SnHg5Se5Te (P2/m), at 3 GPa | r2SCAN | volume 23.9 Å³/atom
PdCaAs (P-6m2, hexagonal) | AM05 | volume 20.6 Å³/atom
Cd2Ni3Cu3 (Pmmm, orthorhombic) | r2SCAN | volume 12.9 Å³/atom
ZnHgSnTe3 (I4mm, tetragonal), under 1 GPa pressure | PBEsol | volume 26.3 Å³/atom